Computed values

We ran r2SCAN+rVV10 on CaAc$_2$Ge$_2$ (210) in P4/mbm and found that its electron work function is 3.36 eV.
When beta-MgMoO4 in C2/m is calculated with HSE06, the static dielectric constant κ is 7.2. As measured, MgMoO4 (C2/m) has a static permittivity of 7.07 (ceramic, microwave frequency).
We ran PBEsol on cubic Ti$_2$C and found that its density is 4.58 g/cm^3, its energy above the convex hull of competing phases is 0 meV/atom and its electronic DOS g(E$_F$) is 0.36 per eV per atom.
We ran HSE06 on LiLaCl$_4$ in I4$_1$/a and found that its calculated band gap is 6.21 eV.
We ran r2SCAN on Ba$_4$In$_2$O (103) in I4$_1$/amd and found that its surface energy is 0.50 J/m².
When NaNd$_5$Se$_8$ in I$\bar{4}$ is calculated with r2SCAN+rVV10, the density is 6.46 g/cm^3 and the energy above the convex hull of competing phases is -2 meV/atom.
When SrV$_2$O$_6$ in Pnma is calculated with AMSET without the carriers' screening of phonons (r2SCAN's bands fitted to HSE06's, with spin-orbit coupling), the electron mobility at 900 K (AMSET) is 0.0 cm² V⁻¹ s⁻¹, the (S²σ)_max (n-type, T = 900 K, AMSET) is 1.6 μW/(cm K²), the thermoelectric power from AMSET for 10¹⁹ electrons/cm³ at 900 K is -678 μV/K, the peak n-type ZT at 900 K with an assumed lattice thermal conductivity is 0.14, the electron drift mobility along the second-best axis at T = 900 K from AMSET is 0.0 cm² V⁻¹ s⁻¹ and the intrinsic electron–polar-phonon scattering rate at 900 K is 1402.8 per ps.
When Sr$_2$Ga$_3$Al in P$\bar{6}$m2 is calculated with r2SCAN, the phonon-limited resistivity at room temperature along the most conductive direction (r2SCAN, with any spin-orbit correction) is 24.18 μΩ cm.
We ran Boltzmann equation in r2SCAN+U on LiMnVO4 in Cmcm (remark: without scattering by spins) and found that its κ$_L$,max/κ$_L$,min at room temperature from the r²SCAN+U phonon BTE is 1.26, its r2SCAN+U BTE phonon thermal conductivity κ$_{ph}$ in the direction of poorest heat conduction at room temperature is 5.54 W/(m K), its Tr(κ$_{ph}$)/3 at room temperature from the phonon Boltzmann equation at the r2SCAN+U level is 6.19 W/(m K) and its r2SCAN+U direction-averaged lattice thermal conductivity κ$_L$ for 50 nm grains at room temperature is 4.0 W/(m K).
When BaMg$_2$O$_3$ (001) in Immm is calculated with r2SCAN, the surface energy is 0.93 J/m².
We ran HSE06 on langasite-type Ba$_3$Ga$_3$NbSi$_2$O$_{14}$ and found that its calculated minimum direct band gap is 5.36 eV, its calculated band-gap energy (incl. SOC) is 5.25 eV, its density is 5.02 g/cm^3 and its energy above the convex hull of competing phases is -12 meV/atom.
When AgZnGaS3 in Cm is calculated with HSE06, the BTE-calculated a-axis lattice thermal conductivity κ$_L$ at room temperature at the HSE06 level is 3.59 W/(m K), the κ$_{ph}$,b (300 K, HSE06 BTE) is 4.69 W/(m K), the κ$_L$ along c at room temperature (HSE06, phonon BTE) is 3.66 W/(m K), the thermal-conductivity-weighted median phonon mean free path at room temperature from HSE06 BTE calculations is 199.5 nm, the average isotopically pure lattice thermal conductivity at room temperature (BTE, HSE06) is 4.10 W/(m K) and the four-phonon scattering rate normalized to the total rate for heat-carrying phonons at room temperature (BTE at the HSE06 level) is 21.0 %.